Calculated properties

compound	system	method	remark	piezoelectric constant e33 [C/m²]	piezoelectric constant e31 [C/m²]	piezoelectric constant e15 [C/m²]	piezoelectric constant e31,f of a clamped film [C/m²]
wurtzite GaN containing 16.7 at.% scandium relative to total cations	film orientation (0001), +3% biaxial strain, single quasi-random Ga40Sc8N48 supercell, mono-domain	PBEsol	not checked against measurements	1.88	-0.26	-0.12	-1.04